At the BEEF-vdW level, CsTlCu2Ti2Se6 (space group Pm) (remark: doubtful: it includes the strain energy of another functional's geometry) shows an energy of mixing from TlCuTiSe3 and CsCuTiSe3 in the P21/m structure of 5.388 meV/atom.